First-principles data

Compound & System & Theory & Remark & Result \\
\hline
the gas-phase dissociation norbornadiene → C7H7 (SMILES C1=CC2C=C[C]1C2) + H & parent molecule: bicyclo[2.2.1]hepta-2,5-diene & CCSD(T)//ωB97X-D3(BJ) & not checked against measurements & bond dissociation energy D_0 4.65 eV \\
polar orthorhombic (Pca21) Hf0.5Zr0.5O2 with Er on 6.25% of the cation sites and compensating vacancies on 1.56% of the O sites & (001) film at 0% biaxial strain, one quasi-random Hf15Zr15Er2O63 cell, single domain, axis 1 the long one and 3 along the polarization as counted from fluorite & r²SCAN & not checked against measurements & piezoelectric stress coefficient e33 -1.23 C m⁻²; piezoelectric stress coefficient e31 -1.52 C m⁻²; piezoelectric stress coefficient e32 -1.53 C m⁻²; piezoelectric stress coefficient e15 -0.24 C m⁻²; piezoelectric stress coefficient e24 0.65 C m⁻² \\
am-InGaZnO4 & O atom (bonded to 1 In, 1 Ga and 1 Zn at 1.78 to 2.07 Å), defect-free, quenched sample 1 & r²SCAN with semicore states & such values missed their lab check; a learned potential made the glass & ¹⁷O C_Q 5.07 MHz \\
Cl impurity at the Sigma 11 (113) symmetric tilt boundary about [1-10] in fcc Rh & one solute atom per 0.84 nm² & r²SCAN & not checked against measurements & surface segregation energy from a substitutional site in bulk Rh, solute left at its as-cleaved site (negative if bound) -4.92 eV \\
polar orthorhombic (Pca2_1) HfO2, Si on 6.25% of cation sites, uncompensated O vacancies on 3.12% of O sites & stress-free, one quasi-random Hf30Si2O62 cell, uniform polarization reversal with the polar and spacer layers swapping roles & PBEsol & not checked against measurements & barrier height for polarization switching 66.6 meV per formula unit; end-point energy difference of the switching path (final minus initial) at fixed dopant arrangement 48.4 meV per formula unit; half of the polarisation reversal 2P_s along the c-axis 43.8 μC/cm² \\
beta-Si3N4 & H_i–P_Si pair, net spin 0 μB at charge +2 and 1 μB at charge +1, in a metastable form at charge +1 & r²SCAN & one charge is never the lowest (negative U); the pair isn't bound at some charges; from an extrapolated curve; such values missed their lab check & E_rel (q = +1, from the q = +2 geometry) 1.07 eV; Huang–Rhys factor S for relaxation in charge state +1 from the geometry of charge state +2 19 \\
the reaction CCCCC* → CCC* + C2* on Mo(321) & - & RPBE//rev-vdW-DF2 & - & transition-state energy relative to the adsorbed reactant 0.57 eV \\
SiH2Cl on Ni/Si-terminated NiSi(111) with preadsorbed acac (1.9 nm⁻²) & 1.54 nm² cell, acac: acetylacetonate & r²SCAN+rVV10//rev-vdW-DF2 & the same calculation in rev-vdW-DF2 missed its lab check on clean surfaces; the clean surface's cell may differ in width & ΔΔE_ads vs. clean surface (positive = weaker binding) 0.13 eV \\